First-principles data

At the r2SCAN+U level, K2Fe2O(BO3)2 in P321 shows a bulk modulus of 48 GPa. At the DFT-r2SCAN level, a dilute S solute in ZrNbC2 in R-3m shows a heat of solution of S on C's site of -0.34 eV, a heat of solution of S on C's site at saturation of 1.85 eV and a change of volume by one atom of S on C's site of 10.5 Å³.